Computed values

[HSE06 on r2SCAN geometries] Tl-doped Ge (Fd-3m, 3.12 at.% substitutional Tl, 1.4×10²¹ cm⁻³), neutral dopants in a periodic supercell, undoped r2SCAN lattice parameters, without SOC, CBM taken at L (remark: not checked against measurements): rms hole–impurity matrix element times supercell volume at momentum transfer 0.78 Å⁻¹, 0.40 eV from the band edge = 150 eV Å³
[TASK on r2SCAN geometries] SiGe (F-43m) with B on 3.7% of the Si sites (8.7×10²⁰ cm⁻³), ordered alloy, periodic array of neutral dopants, at the undoped r2SCAN lattice, no spin-orbit coupling (remark: not checked against measurements): rms hole–impurity matrix element times supercell volume at momentum transfer 0.65 Å⁻¹, 0.43 eV from the band edge = 17 eV Å³